Calculated properties

crystal & symmetry & system & functional & result \\
\hline
ZnWF6 & R-3 & neutral V_Zn center, simulation box of 32 atoms & GAM & mean density of states in a window of roughly ±0.4 eV centred on EF 0.836 states/eV per atom \\
Ga2AlN2P & P6_3mc & Si_P center, 1 of 6 replaced & r²SCAN & mean density of states in a window of roughly ±0.4 eV centred on EF 0.063 states/eV per atom \\
HfTi5C3 & C2/m & neutral V_C center (site 1 of 4), simulation box of 36 atoms & PBEsol & mean density of states in a window of roughly ±0.4 eV centred on EF 0.738 states/eV per atom \\
GeSiC & P1 & neutral Si_Ge center (site 1 of 4), simulation box of 48 atoms & GFN1-xTB (tight binding) & mean density of states in a window of roughly ±0.4 eV centred on EF 0.150 states/eV per atom \\
Sc3InC & R-3m & B substituting for C, 1 in 7 & HSE06 & mean density of states in a window of roughly ±0.4 eV centred on EF 0.276 states/eV per atom \\
Ca2Pd3Ag & R-3m & neutral V_Pd center, simulation box of 24 atoms & r²SCAN & mean density of states in a window of roughly ±0.4 eV centred on EF 0.383 states/eV per atom \\
V4CP2N & P-3m1 & - & HSE06 & mean density of states in a window of roughly ±0.4 eV centred on EF 0.437 states/eV per atom \\
Ta4SiSe8 & F-43m & Bi_Si center, 1 of 4 replaced & r2SCAN+SOC & mean density of states in a window of roughly ±0.4 eV centred on EF 0.450 states/eV per atom \\
PdAu & C2/m & - & mBEEF & mean density of states in a window of roughly ±0.4 eV centred on EF 0.941 states/eV per atom \\
ordered MoVS1.5Te2.5 & P3m1 & Sb_Mo center (site 1 of 2), 1 of 6 replaced & r2SCAN+rVV10 & mean density of states in a window of roughly ±0.4 eV centred on EF 0.350 states/eV per atom; spin polarisation of the electronic states near the Fermi level 17.19 %; M_tot per cell 6.386 μB; largest on-site spin moment 1.310 μB \\
Mg9Si5 & P6_3/m & Sn_Si center (site 1 of 3), 1 of 10 replaced & LDA & mean density of states in a window of roughly ±0.4 eV centred on EF 0.119 states/eV per atom \\
TiW7 & Im-3m & - & HSE06 & mean density of states in a window of roughly ±0.4 eV centred on EF 0.359 states/eV per atom \\